Calculated properties

S-covered Ge(100) at 6.3 S atoms/nm², starting from the clean p(2×2) buckled-dimer surface, removal of one surface atom as Ge(g), 1.28 nm^2 surface supercell | rev-vdW-DF2//r2SCAN+rVV10 (remark: not checked against measurements; a rebuilt layer, which a real surface needn't reach; an upper bound) | removal energy (at the easiest site found, with any ligands taken from the surface) 4.44 eV
Si(111), with one F on each top Si atom, removal of one surface atom as SiF(g), 1.15 nm² cell | rev-vdW-DF2//r2SCAN+rVV10 (remark: not checked against measurements; an upper bound) | removal energy (at the easiest site found, with any ligands taken from the surface) 5.43 eV